monoclinic RuSiS (space group P2₁/c, No. 14) by DFT-r2SCAN -> density 5.90 g/cm³, cohesive energy 5.15 eV/atom
LiFe5S8 (space group R-3m) by DFT-r2SCAN -> density 3.68 g/cm³, cohesive energy 4.06 eV/atom, states at Fermi level 0.19 per eV per atom
hexagonal columbium carbide (space group P6₃/mmc, No. 194) by DFT-r2SCAN -> density 7.34 g/cm³, energy above competing phases 384 meV/atom, cohesive energy 7.28 eV/atom, states at Fermi level 0.42 per eV per atom; vs experiment: NbC (NaCl-type, Fm-3m): cohesive energy = 8.145 eV per atom; NbC (cubic, Fm-3m): density = 7.82 g/cm³ (theoretical (fully dense))
trigonal molybdenum(IV) telluride (space group P31m, No. 157) by r²SCAN+D4 -> density 7.36 g/cm³, energy above competing phases 88 meV/atom; vs experiment: MoTe2 (P63/mmc): density = 7.7 g/cm³
tetragonal lithium orthothiogermanate (space group P4₂/nmc, No. 137) by DFT-r2SCAN -> density 2.13 g/cm³, energy above competing phases -22 meV/atom, cohesive energy 3.66 eV/atom; vs experiment: Li4GeS4 (orthorhombic, Pnma): density = 2.255 g/cm³ (X-ray density)
cubic RbNi₂F₆ (space group Fd-3m, No. 227) by r²SCAN+U -> density 4.13 g/cm³, states at Fermi level 0.163 per eV per atom
monoclinic Rb₂Au₂ZnAs₂ (space group C2/m, No. 12) by DFT-r2SCAN -> density 5.38 g/cm³, energy above competing phases 3 meV/atom
orthorhombic TiNb₂Mo (space group Immm, No. 71) by DFT-r2SCAN -> density 8.02 g/cm³, energy above competing phases 16 meV/atom, cohesive energy 5.85 eV/atom, states at Fermi level 1.09 per eV per atom
HgIBr (space group Pnma) by r²SCAN+D4 -> density 6.17 g/cm³, energy above competing phases 12 meV/atom
antiperovskite Mn₃SnN by DFT-r2SCAN -> density 7.24 g/cm³, cohesive energy 3.88 eV/atom, states at Fermi level 0.32 per eV per atom
tetragonal CdZnS₂ (space group P-4m2, No. 115) by r²SCAN+rVV10 -> density 4.56 g/cm³, energy above competing phases 18 meV/atom, cohesive energy 3.14 eV/atom
cubic ThPdSn (space group F-43m, No. 216) by r²SCAN+rVV10 -> density 9.86 g/cm³, energy above competing phases -98 meV/atom, cohesive energy 5.70 eV/atom
tetragonal NH₄FeF₄ (space group I-4c2, No. 120) by r²SCAN+rVV10 -> density 2.80 g/cm³, energy above competing phases -32 meV/atom, cohesive energy 3.92 eV/atom
cubic Fe₇O₁₂ (space group Im-3, No. 204) by DFT-r2SCAN -> density 4.94 g/cm³, energy above competing phases 116 meV/atom, cohesive energy 4.96 eV/atom
hexagonal TiRh₂ (space group P6₄22, No. 181) by DFT-PBE -> density 9.46 g/cm³, energy above competing phases 210 meV/atom, cohesive energy 6.10 eV/atom, states at Fermi level 1.68 per eV per atom
rhombohedral CsAlTi₂O₆ (space group R3m, No. 160) by DFT-r2SCAN -> density 4.18 g/cm³, energy above competing phases 83 meV/atom, cohesive energy 6.14 eV/atom
cubic LiV₂O₄ (space group Fd-3m, No. 227) by r²SCAN+U -> density 4.11 g/cm³, states at Fermi level 0.092 per eV per atom
orthorhombic Li₅Fe₂N₄ (space group I222, No. 23) by DFT-r2SCAN -> density 3.19 g/cm³, energy above competing phases 38 meV/atom, cohesive energy 3.79 eV/atom
monoclinic bismuth(III) chloride (space group P2₁/c, No. 14) by DFT-r2SCAN -> density 4.68 g/cm³, energy above competing phases -282 meV/atom, cohesive energy 2.69 eV/atom; vs experiment: BiCl3 (Pna21): cohesive energy = 951.2 kJ/mol, or 2.465 eV per atom (298.15 K, enthalpy of atomisation at 298 K); BiCl3 (phase not stated): density = 4.7 g/cm³ (298 K)
orthorhombic sodium trifluoromanganate (space group Fddd, No. 70) by r²SCAN+U -> density 3.05 g/cm³, energy above competing phases 50 meV/atom; vs experiment: NaMnF3 (Pnma): density = 3.492 g/cm³ (X-ray density)
GdIr2Ga2 (space group P4/nmm) by DFT-r2SCAN -> density 12.50 g/cm³, energy above competing phases 1 meV/atom, cohesive energy 5.58 eV/atom, states at Fermi level 0.43 per eV per atom
Na2Ta3Cl9 (space group C2/m) by r²SCAN+rVV10 -> density 4.76 g/cm³, energy above competing phases 3 meV/atom, cohesive energy 4.52 eV/atom
orthorhombic IrPSe (space group Pca2₁, No. 29) by rev-vdW-DF2 -> density 10.03 g/cm³, energy above competing phases -131 meV/atom; vs experiment: IrPSe (pyrite type, P213): density = 10.3 g/cm³ (298 K, ordered, X-ray density)
cubic KPbTaTcO₆ (space group F-43m, No. 216) by DFT-r2SCAN -> density 8.12 g/cm³, energy above competing phases 8 meV/atom, cohesive energy 5.70 eV/atom